one-shot HSE06 on r2SCAN+rVV10 orbitals and geometries gives a polar o-phase (Pca21) Hf0.5Zr0.5O2 (111) film with 6 layers of metal ions and vacuum on both sides (polar axis c, Hf and Zr in alternate planes, with 1 × (OH⁻ added on the positive face and H⁺ added on the negative face), doped with 2 La for Hf and 1 O vacancy per 45 Å² cell, dopants in the outermost cation layer at the polarization's negative face) (remark: not checked against measurements) a solution energy (taking up hexagonal La2O3 and giving off monoclinic HfO2) of -0.753 eV per La.